- Na₂SrSiO₄ (I4̄2m, tetragonal): r²SCAN formation energy per atom -2.71 eV atom⁻¹
- ZnCd3In2P2N8 (P1): PBEsol formation energy per atom -0.20 eV atom⁻¹